the gas-phase reaction TiBr → Ti + Br was studied in PBE0-D3(BJ), where its d(Ti-Br) to the leaving ligand in the reactant equals 2.403 angstrom, its total Wiberg-Mayer bond order to the leaving ligand equals 0.85, its relaxed stretching force constant of the bond being broken equals 166 N/m, its net Bader charge on the leaving group in the reactant equals -0.70 e and its unrelaxed electronic dissociation energy equals 410 kJ mol⁻¹.